Compound; Case; Method; Remark; Ground-state charge state in the p-type limit (EF at the Si VBM) [e]; Equilibrium charge state at EF = EC in Si [e]
Si vacancy with added 3 H near the interface of HfO2/SiO2 on Si(001); 3.0 Å into the silicon from its upper (001) interface with SiO2 (interface 1); r2SCAN; "one site in one model; shallow levels aren't counted"; 1; -1